Simulation summary

## potassium lutetium fluoride KLu<sub>2</sub>F<sub>7</sub> (Cmmm, #65)
r2SCAN results
average high-frequency dielectric constant: 2.113
directionally averaged long-wavelength refractive index: 1.454

## Ca<sub>4</sub>Si<sub>2</sub>Se<sub>7</sub>S (Pm, #6), (100) plane strained biaxially by +1.6%
r2SCAN+D4 results
average high-frequency dielectric constant: 5.276
directionally averaged long-wavelength refractive index: 2.297